Calculated properties

* polar orthorhombic ZrO₂ (space group 29) with a cation-site Sn fraction of 6.25%, mechanically free, single Zr₃₀Sn₂O₆₄ SQS, monodomain, long axis as 1, polarization as 3, sign of P taken from the fluorite reference: DFT-r2SCAN (remark: not checked against measurements) piezoelectric charge constant d33 -3.1 pm/V, piezoelectric charge constant d31 -8.5 pm/V, piezoelectric charge constant d32 -2.8 pm/V, piezoelectric charge constant d15 -6.1 pm/V, piezoelectric charge constant d24 7.0 pm/V, effective thin-film piezoelectric constant d33,f, clamped in plane, along c -5.58 pm/V
* w-GaN:Yb with Yb at 8.33% of cation sites, fully relaxed, single Ga₄₄Yb₄N₄₈ SQS, single domain: DFT-PBEsol (remark: the same calculation in r2SCAN+rVV10 missed its lab check) piezoelectric charge constant d33 4.7 pm/V, piezoelectric charge constant d31 -2.2 pm/V, piezoelectric charge constant d15 -3.5 pm/V, effective thin-film piezoelectric constant d33,f, clamped in plane, along c 3.22 pm/V
* wurtzite Al0.75Sc0.25N with Zn on 8.33% of the cation sites and Si on 8.33% of the cation sites, stress-free, one quasi-random Al28Sc12Si4Zn4N48 cell, single domain: DFT (LDA) (remark: the same calculation in r2SCAN+rVV10 missed its lab check) piezoelectric charge constant d33 16.9 pm/V, piezoelectric charge constant d31 -6.4 pm/V, piezoelectric charge constant d15 -3.4 pm/V, effective thin-film piezoelectric constant d33,f, clamped in plane, along c 9.83 pm/V
* Ge- and Ti-codoped o-ZrO₂ (Pca2₁), Ge at 3.12% and Ti at 3.12% of the cation sublattice, mechanically free, single Zr₃₀GeTiO₆₄ SQS, monodomain, long axis as 1, polarization as 3, sign of P taken from the fluorite reference: r2SCAN+rVV10 (remark: not checked against measurements) piezoelectric charge constant d33 -2.9 pm/V, piezoelectric charge constant d31 -7.0 pm/V, piezoelectric charge constant d32 -3.7 pm/V, piezoelectric charge constant d15 -6.6 pm/V, piezoelectric charge constant d24 11.3 pm/V, effective thin-film piezoelectric constant d33,f, clamped in plane, along c -5.62 pm/V
* polar o-Hf₀.₅Zr₀.₅O₂ with 6.25% of the cations replaced by Mn and 3.12% of the O sites left vacant as compensation, mechanically free, single Hf₁₅Zr₁₅Mn₂O₆₂ SQS, monodomain, long axis as 1, polarization as 3, sign of P taken from the fluorite reference: DFT (LDA) (remark: not checked against measurements) piezoelectric charge constant d33 -2.4 pm/V, piezoelectric charge constant d31 -0.5 pm/V, piezoelectric charge constant d32 -2.8 pm/V, piezoelectric charge constant d15 -1.2 pm/V, piezoelectric charge constant d24 8.8 pm/V, effective thin-film piezoelectric constant d33,f, clamped in plane, along c -3.59 pm/V
* Zn,O-codoped wurtzite Al₀.₆₇Sc₀.₃₃N with 8.33% of the cation sites occupied by Zn and 8.33% of the anion sites by O, fully relaxed, single Al₂₈Sc₁₆Zn₄N₄₄O₄ SQS, single domain: DFT-HSE06 (remark: the same calculation in r2SCAN+rVV10 missed its lab check) piezoelectric charge constant d33 31.2 pm/V, piezoelectric charge constant d31 -10.4 pm/V, piezoelectric charge constant d15 -2.0 pm/V, effective thin-film piezoelectric constant d33,f, clamped in plane, along c 16.49 pm/V
* wurtzite GaN with Mg on 25% of the cation sites and Ge on 25% of the cation sites, stress-free, one quasi-random Ga24Mg12Ge12N48 cell, single domain: DFT (LDA) (remark: the same calculation in r2SCAN+rVV10 missed its lab check) piezoelectric charge constant d33 4.2 pm/V, piezoelectric charge constant d31 -2.0 pm/V, piezoelectric charge constant d15 -3.8 pm/V, effective thin-film piezoelectric constant d33,f, clamped in plane, along c 3.01 pm/V
* polar orthorhombic Hf₀.₅Zr₀.₅O₂ (space group 29) with a cation-site Te fraction of 3.12%, mechanically free, single Zr₁₆Hf₁₅TeO₆₄ SQS, monodomain, long axis as 1, polarization as 3, sign of P taken from the fluorite reference: DFT-HSE06 (remark: not checked against measurements) piezoelectric charge constant d33 -1.3 pm/V, piezoelectric charge constant d31 -4.3 pm/V, piezoelectric charge constant d32 -1.7 pm/V, piezoelectric charge constant d15 -3.7 pm/V, piezoelectric charge constant d24 6.2 pm/V, effective thin-film piezoelectric constant d33,f, clamped in plane, along c -2.98 pm/V
* Pca21-phase Hf₀.₅Zr₀.₅O₂ doped with 3.12% Al and 3.12% Y (cation-site basis) and containing 1.56% compensating O vacancies (O-site basis), mechanically free, single Hf₁₅Zr₁₅AlYO₆₃ SQS, monodomain, long axis as 1, polarization as 3, sign of P taken from the fluorite reference: r2SCAN+rVV10 (remark: not checked against measurements) piezoelectric charge constant d33 -2.3 pm/V, piezoelectric charge constant d31 -3.0 pm/V, piezoelectric charge constant d32 -2.2 pm/V, piezoelectric charge constant d15 -2.4 pm/V, piezoelectric charge constant d24 9.2 pm/V, effective thin-film piezoelectric constant d33,f, clamped in plane, along c -3.86 pm/V
* wurtzite ZnS with Cd on 25% of the cation sites, stress-free, one quasi-random Zn36Cd12S48 cell, single domain: DFT-PBEsol (remark: not checked against measurements) piezoelectric charge constant d33 3.3 pm/V, piezoelectric charge constant d31 -2.0 pm/V, piezoelectric charge constant d15 -5.2 pm/V, effective thin-film piezoelectric constant d33,f, clamped in plane, along c 1.92 pm/V
* w-Zn₀.₆₇Mg₀.₃₃O:Be with Be at 8.33% of cation sites, fully relaxed, single Zn₂₈Mg₁₆Be₄O₄₈ SQS, single domain: DFT-HSE06 (remark: the same calculation in r2SCAN+rVV10 missed its lab check) piezoelectric charge constant d33 12.0 pm/V, piezoelectric charge constant d31 -5.4 pm/V, piezoelectric charge constant d15 -7.4 pm/V, effective thin-film piezoelectric constant d33,f, clamped in plane, along c 6.61 pm/V
* (Sr, Ge)-codoped w-AlN with Sr on 12.5% and Ge on 12.5% of cation sites, fully relaxed, single Al₃₆Sr₆Ge₆N₄₈ SQS, single domain: r2SCAN+rVV10 (remark: this method missed its lab check) piezoelectric charge constant d33 5.1 pm/V, piezoelectric charge constant d31 -2.2 pm/V, piezoelectric charge constant d15 -4.3 pm/V, effective thin-film piezoelectric constant d33,f, clamped in plane, along c 3.68 pm/V
* polar o-Hf₀.₇₅Zr₀.₂₅O₂ with 12.5% of the cations replaced by La and 3.12% of the O sites left vacant as compensation, mechanically free, single Hf₂₁Zr₇La₄O₆₂ SQS, monodomain, long axis as 1, polarization as 3, sign of P taken from the fluorite reference: r2SCAN+rVV10 (remark: not checked against measurements; uncertain, as one strain is very soft; functionals disagree widely) piezoelectric charge constant d33 4.8 pm/V
* polar orthorhombic (Pca21) Hf0.5Zr0.5O2 with Y on 6.25% of the cation sites, compensating vacancies on 1.56% of the O sites and uncompensated vacancies on 3.12% of the O sites, stress-free, one quasi-random Hf15Zr15Y2O61 cell, single domain, axis 1 the long one and 3 along the polarization as counted from fluorite: DFT-HSE06 (remark: not checked against measurements) piezoelectric charge constant d33 -2.3 pm/V, piezoelectric charge constant d31 -2.6 pm/V, piezoelectric charge constant d32 -1.8 pm/V, piezoelectric charge constant d15 -3.3 pm/V, piezoelectric charge constant d24 6.4 pm/V, effective thin-film piezoelectric constant d33,f, clamped in plane, along c -3.62 pm/V
* polar o-ZrO₂ with 6.25% of the cations replaced by Co and 3.12% of the O sites left vacant as compensation, mechanically free, single Zr₃₀Co₂O₆₂ SQS, monodomain, long axis as 1, polarization as 3, sign of P taken from the fluorite reference: DFT-PBEsol (remark: not checked against measurements) piezoelectric charge constant d33 -1.7 pm/V, piezoelectric charge constant d31 -2.5 pm/V, piezoelectric charge constant d32 -3.7 pm/V, piezoelectric charge constant d15 -3.2 pm/V, piezoelectric charge constant d24 9.5 pm/V, effective thin-film piezoelectric constant d33,f, clamped in plane, along c -3.72 pm/V
* La- and Nb-codoped o-HfO₂ (Pca2₁), La at 12.5% and Nb at 12.5% of the cation sublattice, mechanically free, single Hf₂₄La₄Nb₄O₆₄ SQS, monodomain, long axis as 1, polarization as 3, sign of P taken from the fluorite reference: DFT-PBEsol (remark: not checked against measurements) piezoelectric charge constant d33 -9.9 pm/V, piezoelectric charge constant d31 -13.3 pm/V, piezoelectric charge constant d32 2.0 pm/V, piezoelectric charge constant d15 -5.3 pm/V, piezoelectric charge constant d24 14.7 pm/V, effective thin-film piezoelectric constant d33,f, clamped in plane, along c -11.57 pm/V
* w-Al₀.₇₅Sc₀.₂₅N:Gd with Gd at 2.08% of cation sites, fully relaxed, single Al₃₅Sc₁₂GdN₄₈ SQS, single domain: r2SCAN+rVV10 (remark: this method missed its lab check) piezoelectric charge constant d33 14.7 pm/V, piezoelectric charge constant d31 -5.6 pm/V, piezoelectric charge constant d15 -3.0 pm/V, effective thin-film piezoelectric constant d33,f, clamped in plane, along c 8.93 pm/V
* w-Al₀.₆₇Sc₀.₃₃N with 12.5% Ge and 4.17% compensating vacancies on the cation sublattice, fully relaxed, single Al₂₄Sc₁₆Ge₆N₄₈ SQS, single domain: DFT-r2SCAN (remark: the same calculation in r2SCAN+rVV10 missed its lab check) piezoelectric charge constant d33 15.8 pm/V, piezoelectric charge constant d31 -5.2 pm/V, piezoelectric charge constant d15 -2.6 pm/V, effective thin-film piezoelectric constant d33,f, clamped in plane, along c 10.45 pm/V
* Si-doped, O-deficient polar orthorhombic Pca2_1 ZrO₂ with Si on 6.25% of cation sites and uncompensated vacancies on 3.12% of O sites, mechanically free, single Zr₃₀Si₂O₆₂ SQS, monodomain, long axis as 1, polarization as 3, sign of P taken from the fluorite reference: DFT-HSE06 (remark: not checked against measurements) piezoelectric charge constant d33 -2.0 pm/V, piezoelectric charge constant d31 -4.4 pm/V, piezoelectric charge constant d32 -1.3 pm/V, piezoelectric charge constant d15 -4.7 pm/V, piezoelectric charge constant d24 7.8 pm/V, effective thin-film piezoelectric constant d33,f, clamped in plane, along c -3.45 pm/V
* polar o-Hf₀.₅Zr₀.₅O₂ with 6.25% of the cations replaced by Sc and 1.56% of the O sites left vacant as compensation, mechanically free, single Hf₁₅Zr₁₅Sc₂O₆₃ SQS, monodomain, long axis as 1, polarization as 3, sign of P taken from the fluorite reference: DFT-PBEsol (remark: not checked against measurements) piezoelectric charge constant d33 -1.9 pm/V, piezoelectric charge constant d31 -1.9 pm/V, piezoelectric charge constant d32 -2.4 pm/V, piezoelectric charge constant d15 -2.5 pm/V, piezoelectric charge constant d24 8.8 pm/V, effective thin-film piezoelectric constant d33,f, clamped in plane, along c -3.34 pm/V
* polar o-ZrO₂ with 9.38% of the cations replaced by Be and 4.69% of the O sites left vacant as compensation, mechanically free, single Zr₂₉Be₃O₆₁ SQS, monodomain, long axis as 1, polarization as 3, sign of P taken from the fluorite reference: DFT (LDA) (remark: not checked against measurements; the polar phase is strongly distorted; a more distorted form of the stress-free polar phase is lower) piezoelectric charge constant d33 -0.3 pm/V, piezoelectric charge constant d31 2.6 pm/V, piezoelectric charge constant d32 -1.6 pm/V, piezoelectric charge constant d15 3.8 pm/V, piezoelectric charge constant d24 10.1 pm/V, effective thin-film piezoelectric constant d33,f, clamped in plane, along c 0.02 pm/V
* polar orthorhombic (Pca21) ZrO2 with Y on 3.12% of the cation sites and V on 3.12% of the cation sites, stress-free, one quasi-random Zr30YVO64 cell, single domain, axis 1 the long one and 3 along the polarization as counted from fluorite: DFT-HSE06 (remark: not checked against measurements) piezoelectric charge constant d33 -1.8 pm/V, piezoelectric charge constant d31 -6.9 pm/V, piezoelectric charge constant d32 -2.3 pm/V, piezoelectric charge constant d15 -7.9 pm/V, piezoelectric charge constant d24 8.0 pm/V, effective thin-film piezoelectric constant d33,f, clamped in plane, along c -4.02 pm/V
* polar orthorhombic ZrO₂ (space group 29) with a cation-site Te fraction of 12.5%, mechanically free, single Zr₂₈Te₄O₆₄ SQS, monodomain, long axis as 1, polarization as 3, sign of P taken from the fluorite reference: DFT-r2SCAN (remark: not checked against measurements) piezoelectric charge constant d33 -0.2 pm/V, piezoelectric charge constant d31 -4.8 pm/V, piezoelectric charge constant d32 -1.6 pm/V, piezoelectric charge constant d15 -7.0 pm/V, piezoelectric charge constant d24 9.2 pm/V, effective thin-film piezoelectric constant d33,f, clamped in plane, along c -2.13 pm/V
* In- and Nb-codoped o-Hf₀.₅Zr₀.₅O₂ (Pca2₁), In at 12.5% and Nb at 12.5% of the cation sublattice, mechanically free, single Hf₁₂Zr₁₂In₄Nb₄O₆₄ SQS, monodomain, long axis as 1, polarization as 3, sign of P taken from the fluorite reference: r2SCAN+rVV10 (remark: not checked against measurements) piezoelectric charge constant d33 -2.5 pm/V, piezoelectric charge constant d31 -6.4 pm/V, piezoelectric charge constant d32 -2.0 pm/V, piezoelectric charge constant d15 -4.6 pm/V, piezoelectric charge constant d24 7.9 pm/V, effective thin-film piezoelectric constant d33,f, clamped in plane, along c -4.79 pm/V